Calculations on the reaction Cl* + H* → HCl(g) (recombinative desorption) at neighbouring atoms of two dimers in one row (Ge-Cl and Ge-H) on otherwise clean Si(001)-2×1, with its top two layers of Ge (2.36 nm² surface cell) with r2SCAN+rVV10 yield a d(Cl–H) at the TS (bond formed) of 1.42 Å, a d(Ge–H) at the TS (bond cleaved) of 2.07 Å, a d(Ge–Cl) at the TS (bond cleaved) of 2.60 Å and a lower bound on the magnitude of the imaginary frequency at the transition state of 46 cm-1.